1. Y (single atom) / free-standing pristine 1L 1T-PtS2, in its most strongly bound position: r2SCAN+rVV10 distance from the sheet's mid-plane 0.82 Å, Bader charge of Y 1.96 e, Hirshfeld moment of Y 0.01 μB, net spin moment 1 μB, shortest Y-S distance 2.58 Å, shortest Y-Pt distance 2.62 Å
2. free-standing h-BN monolayer with one hexagonal ring removed and its 6 rim atoms each terminated with one H, plus one Ir adatom, at the first-order saddle point of the penetration path: r2SCAN+rVV10 (remark: the top is a crossing of two electronic states) distance from the sheet's mid-plane 1.51 Å, Bader charge of Ir -0.09 e, Hirshfeld moment of Ir 0.93 μB, net spin moment 1 μB, shortest Ir-H distance 1.79 Å, shortest Ir-B distance 2.10 Å
3. one W atom on a free-standing 1H-MoS2 sheet with an isolated Mo vacancy, at the site where it adsorbs: r2SCAN+rVV10 (remark: this method missed its lab check) distance from the sheet's mid-plane 0.00 Å
4. single In atom on free-standing graphene with a C monovacancy, at the first-order saddle point of the penetration path: r2SCAN+rVV10 distance from the sheet's mid-plane 0.10 Å, Bader charge of In 1.32 e, Hirshfeld moment of In 0.04 μB, net spin moment 1 μB, shortest In-C distance 1.92 Å, deformation energy of the sheet 3.93 eV
5. isolated Fe atom on substrate-free 1T-SnS2 single layer with a cross-layer S vacancy pair on nearest-neighbour top and bottom sites, at the first-order saddle point of the penetration path: r2SCAN+rVV10 distance from the sheet's mid-plane 0.11 Å, Bader charge of Fe 0.55 e, Hirshfeld moment of Fe 3.13 μB, net spin moment 4 μB, shortest Fe-S distance 2.14 Å, shortest Fe-Sn distance 2.45 Å
6. one Cr atom on free-standing nanoporous graphene with a pore made by removing one carbon hexagon, its 6 rim atoms replaced by O, at the site where it adsorbs: r2SCAN+rVV10 (remark: this method missed its lab check) distance from the sheet's mid-plane 0.27 Å
7. one Mg atom on free-standing graphene with a four-atom hole (one C and its three neighbours), where it lands: r2SCAN+rVV10 (remark: this method missed its lab check) distance from the sheet's mid-plane 0.32 Å
8. Sn (single atom) / free-standing pristine 1L 1T-PtS2, at the site where it adsorbs: r2SCAN+rVV10 (remark: this method missed its lab check) distance from the sheet's mid-plane 3.09 Å
9. Bi (single atom) / free-standing pristine 1L 1T-SnS2, at the site where it adsorbs: r2SCAN+rVV10 (remark: this method missed its lab check) distance from the sheet's mid-plane 2.61 Å
10. isolated Ga atom on substrate-free 1T-SnS2 single layer with a cross-layer S vacancy pair on nearest-neighbour top and bottom sites, at the site where it adsorbs: r2SCAN+rVV10 (remark: this method missed its lab check) distance from the sheet's mid-plane 2.67 Å
11. single Mn adatom on free-standing pristine graphene, at the first-order saddle point of the penetration path: r2SCAN+rVV10 distance from the sheet's mid-plane 0.27 Å, Bader charge of Mn 1.16 e, shortest Mn-C distance 1.83 Å, deformation energy of the sheet 12.99 eV
12. one Pb atom on free-standing monolayer 1H-MoS2 with one Mo vacancy, at the transition state for passing through: r2SCAN+rVV10 distance from the sheet's mid-plane 1.63 Å, Bader charge of Pb 1.09 e, Hirshfeld moment of Pb 0.04 μB, net spin moment 2 μB, shortest Pb-S distance 2.49 Å, deformation energy of the sheet 1.87 eV
13. single Hf atom on freestanding monolayer 1H-WS2 with one W and its six coordinating S atoms removed, at the site where it adsorbs: r2SCAN+rVV10 (remark: this method missed its lab check) distance from the sheet's mid-plane 0.73 Å
14. one Ne atom on free-standing graphene with a 21.8° tilt boundary of pentagons and heptagons, at the maximum of the minimum-energy path through the sheet: r2SCAN+rVV10 distance from the sheet's mid-plane 0.13 Å, lateral distance from the defect's centre 0.03 Å, Bader charge of Ne -0.07 e, shortest distance from the guest Ne to the sheet's C 1.75 Å, widening of the opening (mean in-plane move of the nearest atoms away from the guest) 0.18 Å, largest displacement of an atom of the sheet 1.02 Å
15. one Bi atom on free-standing monolayer 1H-WS2 with one W vacancy, where it lands: r2SCAN+rVV10 (remark: this method missed its lab check) distance from the sheet's mid-plane 2.77 Å
16. Cd on free-standing graphene with an N_4 divacancy (N substituting rim carbons), at the first-order saddle point of the penetration path: r2SCAN+rVV10 distance from the sheet's mid-plane 0.00 Å, Bader charge of Cd 1.20 e, Hirshfeld moment of Cd 0.00 μB, net spin moment 0 μB, shortest Cd-N distance 2.06 Å, deformation energy of the sheet 1.09 eV
17. one Na atom on a perfect hexagonal SiO2 bilayer sheet without a substrate, at the site where it adsorbs: r2SCAN+rVV10 (remark: this method missed its lab check) distance from the sheet's mid-plane 3.07 Å
18. one Y atom on a free-standing 1H-WS2 sheet with an isolated W vacancy, in its most strongly bound position: r2SCAN+rVV10 distance from the sheet's mid-plane 0.00 Å, Bader charge of Y 1.78 e, Hirshfeld moment of Y 0.07 μB, net spin moment 1 μB, shortest Y-S distance 2.61 Å, shortest Y-W distance 3.28 Å
19. single Ag atom on free-standing 1H-MoS2 monolayer with a double O_S substitution at one S column, at the site where it adsorbs: r2SCAN+rVV10 (remark: this method missed its lab check) distance from the sheet's mid-plane 3.31 Å
20. Cr (single atom) / free-standing pristine 1L 1T-HfS2, at the first-order saddle point of the penetration path: r2SCAN+rVV10 distance from the sheet's mid-plane 0.33 Å, Bader charge of Cr 0.85 e, shortest Cr-S distance 2.33 Å, shortest Cr-Hf distance 2.56 Å, deformation energy of the sheet 3.47 eV
21. one Sc atom on free-standing pristine monolayer 1T-ZrS2, at the transition state for passing through: r2SCAN+rVV10 distance from the sheet's mid-plane 0.67 Å, Bader charge of Sc 1.64 e, shortest Sc-S distance 2.46 Å, shortest Sc-Zr distance 2.76 Å, deformation energy of the sheet 4.84 eV
22. single Pt atom on freestanding monolayer 1H-MoSe2 with one Mo and its six coordinating Se atoms removed, at the site where it adsorbs: r2SCAN+rVV10 (remark: this method missed its lab check) distance from the sheet's mid-plane 0.00 Å
23. Co (single atom) / free-standing pristine 1L 1T-HfSe2, at the first-order saddle point of the penetration path: r2SCAN+rVV10 distance from the sheet's mid-plane 0.29 Å, Bader charge of Co -0.12 e, Hirshfeld moment of Co 1.09 μB, net spin moment 1 μB, shortest Co-Se distance 2.20 Å, shortest Co-Hf distance 2.42 Å
24. one Cr atom on free-standing pristine monolayer 1T-TiS2, at the transition state for passing through: r2SCAN+rVV10 distance from the sheet's mid-plane 0.41 Å, Bader charge of Cr 1.01 e, Hirshfeld moment of Cr 2.68 μB, net spin moment 2 μB, shortest Cr-S distance 2.28 Å, shortest Cr-Ti distance 2.51 Å